Calculated properties

compound & symmetry & functional & density of states within about 0.2 eV of the Fermi level [states/eV per atom] \\
\hline
WTi3CN3 & P3m1 & r²SCAN & 0.624 \\